- tetragonal Zr8In (space group I4/mmm): DFT (r2SCAN) softest optical mode frequency at q = 0 (negative if unstable) 80.58 cm-1
- NbTa4 (space group I4/mmm): SevenNet-0 (machine-learned potential) softest optical mode frequency at q = 0 (negative if unstable) 60.12 cm-1
- orthorhombic niobium disilicide (space group Cmcm): PET-OMat-S (machine-learned potential) softest optical mode frequency at q = 0 (negative if unstable) 95.81 cm-1
- tetragonal AuAlSe2 (space group P4_2/m): DFT (PBEsol) softest optical mode frequency at q = 0 (negative if unstable) 40.70 cm-1, ε_∞ (isotropic average) 5.892, direction-averaged n(0) 2.427, n_e − n_o 0.086
- trigonal TiTa2W3N6 (space group P3m1): DFT (PBEsol) softest optical mode frequency at q = 0 (negative if unstable) 60.73 cm-1
- orthorhombic NaAgSe (space group Cmme): MACE-MPA-0 (machine-learned potential) (remark: doubtful: it relaxed to a cell whose proportions differ from the given one's by over 8%) softest optical mode frequency at q = 0 (negative if unstable) 44.38 cm-1
- hexagonal ScInO2 (space group P6_3/mmc): HSE03 softest optical mode frequency at q = 0 (negative if unstable) -89.80 cm-1
- BiSbIn2O6 (space group Pmn21), +1% uniaxial strain along [001]: DFT (r2SCAN) softest optical mode frequency at q = 0 (negative if unstable) 74.81 cm-1, ε_∞ (isotropic average) 5.546, direction-averaged n(0) 2.355
- hexagonal zinc telluride (space group P6_3mc): hybrid DFT (HSE06) softest optical mode frequency at q = 0 (negative if unstable) 42.92 cm-1
- gamma′-TaCo3, +2.4% (111) biaxial strain, out-of-plane dimension fixed: hybrid DFT (HSE06) softest optical mode frequency at q = 0 (negative if unstable) 158.5 cm-1
- hexagonal NaScCdH6 (space group P-6): hybrid DFT (HSE06) softest optical mode frequency at q = 0 (negative if unstable) 41.71 cm-1
- Sr3ZnAl3Si2 (space group P-62m): DFT (PBEsol) softest optical mode frequency at q = 0 (negative if unstable) 89.94 cm-1, basal-plane resistivity due to electron-phonon scattering at 300 K 84.81 μΩ·cm, phonon-limited resistivity along the c axis at 300 K 50.74 μΩ·cm, λ_ep 0.726, conduction-electron mean free path at 300 K 4.320 nm
- monoclinic Sr5MgS6 (space group C2/m), -2.4% strain applied along the [010] axis: DFT (PBEsol) softest optical mode frequency at q = 0 (negative if unstable) 95.34 cm-1
- Li2TlI3 (space group P-4m2), at 2 GPa: DFT (r2SCAN) softest optical mode frequency at q = 0 (negative if unstable) 26.33 cm-1, ε_∞ (isotropic average) 4.218, direction-averaged n(0) 2.054, n_e − n_o -0.077
- rhombohedral Pb3Nb2O8 (space group R-3m), fixed Ba3Nb2O8 cell: MACE-MPA-0 (machine-learned potential) softest optical mode frequency at q = 0 (negative if unstable) -42.81 cm-1
- MgTi2C (space group R3m): MACE-MPA-0 (machine-learned potential) softest optical mode frequency at q = 0 (negative if unstable) 97.28 cm-1
- rhombohedral MnAlH6 (space group R-3): DFT (PBEsol) softest optical mode frequency at q = 0 (negative if unstable) 155.9 cm-1
- monoclinic MgMn5SSe5 (space group Cm): SevenNet-0 (machine-learned potential) (remark: not the ground state) softest optical mode frequency at q = 0 (negative if unstable) 68.02 cm-1
- trigonal Ti3WC2As2 (space group P3m1): PET-OMat-S (machine-learned potential) softest optical mode frequency at q = 0 (negative if unstable) 103.3 cm-1
- Na3VO4 (space group I-42m): DFT (r2SCAN) softest optical mode frequency at q = 0 (negative if unstable) 136.4 cm-1, ε_∞ (isotropic average) 2.564, direction-averaged n(0) 1.601, n_e − n_o -0.001
- orthorhombic ScZnRhO4 (space group Imma), (100)-plane biaxial strain: +0.75%: DFT (r2SCAN) softest optical mode frequency at q = 0 (negative if unstable) 123.1 cm-1
- tetragonal TiIrCo2 (space group P4/mmm): DFT (PBEsol) softest optical mode frequency at q = 0 (negative if unstable) 168.2 cm-1, basal-plane resistivity due to electron-phonon scattering at 300 K 17.88 μΩ·cm, phonon-limited resistivity along the c axis at 300 K 13.00 μΩ·cm, λ_ep 0.399, conduction-electron mean free path at 300 K 5.172 nm
- orthorhombic AlInO2Cl2 (space group Pmm2): rVV10 softest optical mode frequency at q = 0 (negative if unstable) 69.89 cm-1
- Zr2RuHg (space group P4/mmm), on the lattice of Zr2RuZn: PET-MAD-S 1.6 (machine-learned potential) softest optical mode frequency at q = 0 (negative if unstable) 98.73 cm-1